Q: What does r²SCAN give for CaMg4Sn2 in P4_2/mnm, #136?
A: The interband ε2 (3 eV) is 17 and the interband ε2 (5 eV) is 4.2.

Task: estimate the r²SCAN result for PdCuSn4 in I4/mcm.
Answer: interband ε2 (3 eV) 13 and interband ε2 (5 eV) 6.3

Task: estimate the r²SCAN result for YAl2Ge2 in P-3m1.
Answer: interband ε2 (3 eV) 18 and interband ε2 (5 eV) 12

Task: estimate the r²SCAN result for Hf2ZrIrAg2Al3 in Amm2, #38.
Answer: interband ε2 (0.5 eV) 47, interband ε2 (0.75 eV) 30, interband ε2 (1 eV) 29, interband ε2 (1.25 eV) 28, interband ε2 (1.5 eV) 24 and interband ε2 (2 eV) 15

Task: estimate the r²SCAN result for LaScIr in P4/nmm.
Answer: interband ε2 (3 eV) 15 and interband ε2 (5 eV) 9.8

Q: What does r²SCAN give for MgZrIn in Amm2?
A: The interband ε2 (3 eV) is 16 and the interband ε2 (5 eV) is 9.5.

Q: What does r2SCAN+rVV10 give for Y6Ge2AsSe3 in C2/m?
A: The interband ε2 (0.5 eV) is 0.86, the interband ε2 (0.75 eV) is 1.2, the interband ε2 (1 eV) is 2.8, the interband ε2 (1.25 eV) is 6.8, the interband ε2 (1.5 eV) is 9.6 and the interband ε2 (2 eV) is 8.8.

Task: estimate the r²SCAN result for AgAuSn4 in P2/m, #10.
Answer: interband ε2 (0.5 eV) 82, interband ε2 (0.75 eV) 55, interband ε2 (1 eV) 47, interband ε2 (1.25 eV) 40, interband ε2 (1.5 eV) 30 and interband ε2 (2 eV) 14

Task: estimate the r²SCAN result for Fe3Co4 in R-3m, #166.
Answer: interband ε2 (3 eV) 17 and interband ε2 (5 eV) 5.5

Task: estimate the r2SCAN+rVV10 result for Bi2Cu2InO4Te2 in I4/mmm.
Answer: interband ε2 (0.5 eV) 3.4, interband ε2 (0.75 eV) 3.2, interband ε2 (1 eV) 4.2, interband ε2 (1.25 eV) 4.9, interband ε2 (1.5 eV) 2.6 and interband ε2 (2 eV) 2.2

Task: estimate the r²SCAN result for Ba3Ir4In4 in I-43m, #217.
Answer: interband ε2 (3 eV) 9.9 and interband ε2 (5 eV) 5.5

Task: estimate the r2SCAN+rVV10 result for Ca2MgZnBi4 in I-4m2.
Answer: interband ε2 (3 eV) 22 and interband ε2 (5 eV) 6.5

Q: What does r²SCAN give for LiFeP in P4/nmm, #129?
A: The interband ε2 (3 eV) is 9.8 and the interband ε2 (5 eV) is 6.9.

Task: estimate the r²SCAN result for Ca3Pt8Ga in R3m.
Answer: interband ε2 (3 eV) 14 and interband ε2 (5 eV) 6.6

Q: What does r²SCAN give for CaNi3AlB in P6/mmm, #191?
A: The interband ε2 (3 eV) is 6.6 and the interband ε2 (5 eV) is 7.1.

Task: estimate the r²SCAN result for Ba3ZnAl4 in Pmmn, #59.
Answer: interband ε2 (3 eV) 11 and interband ε2 (5 eV) 4.5